DFT results

At the r2SCAN level, Cu replacing Hf in monoclinic hafnium oxide (spin-polarized, total moment 1 μB at charge state 0 and 2 μB at charge state -1, not the lowest-energy structure but a metastable one at charge state -1) (remark: the same atoms are lower as another defect; a lower electronic state was found; one vibration describes it poorly; from an extrapolated curve; such barriers missed their lab check, and real ones can be far lower) shows a Marcus barrier for electron capture in charge state 0 of 1.50 eV.

According to DD-r²SCAN, B on Si's site next to a vacancy of O in alpha-quartz SiO2 (P3221) (net spin 0 μB at charge +1 and 1 μB at charge 0, in a metastable form at charge 0) (remark: other motions may carry the capture; one vibration describes it poorly; from an extrapolated curve; such barriers missed their lab check, and real ones can be far lower) has a Marcus-theory energy barrier to hole capture, initial charge 0 of 0.70 eV.

According to DD-r²SCAN, an interstitial Y atom in diamond cubic silicon (Fd-3m) (μ_tot(q = +2) = 1 μB, μ_tot(q = +1) = 2 μB) (remark: the spin is unsure; such barriers missed their lab check, and real ones can be far lower) has a Marcus barrier for electron capture in charge state +2 of 1.04 eV and a Marcus-theory energy barrier to hole capture, initial charge +1 of 0.92 eV.

At the HISS level, a vacant C site in 4H-silicon carbide (P6_3mc) (at a cubic (k) C lattice site, total spin moment 0 μB in the 0 charge state and 1 μB in the -1 charge state) (remark: one charge is never the lowest (negative U); the carrier changes its orbital on the way; such barriers missed their lab check, and real ones can be far lower) shows a Marcus barrier for electron capture in charge state 0 of 0.01 eV and a Marcus-theory energy barrier to hole capture, initial charge -1 of 2.23 eV.